Computed values

According to rev-vdW-DF2, an ordered monolayer of the amine C10H6F17N (R-NH2 → RNH2*, R = 1H,1H,2H,2H-perfluorodecyl) on clean W(110) (grafting density 2.36 molecules/nm², 1 per simulation cell) (remark: this kind of calculation missed its lab check; such changes were mostly too negative) has a work function shift ΔΦ on coating of -1.29 eV.